First-principles data

C3H5N3O8 (Cmc2_1, #36) | r2SCAN+D4 | calculated band gap 4.08 eV
CsTlLi2Br4 (I-42m, #121) | LDA (remark: doubtful: it includes the strain energy of another functional's geometry) | formation energy -1.55 eV/atom
TaV2Mo2Si10 (I4/mmm, #139) | PBEsol | volume 13.2 Å³/atom
Sc4InSeS2 (P2/m, #10) | SevenNet-l3i5 (machine-learned potential) | formation energy -1.42 eV/atom
PdGeS2Se (C2/m, #12), (010)-plane biaxial strain: +1.5%, cell clamped out of plane | HSE06 | calculated band gap 2.14 eV
C7H3F2As (P2_1/m, #11) | r2SCAN+D4 | hole mass (harmonic mean over directions) 2.910 m_e
MgPd5Ag2 (I4/mmm, #139) | MS1 | formation energy -0.26 eV/atom
CO2 (Pa-3) | LAK | calculated smallest direct gap 7.096 eV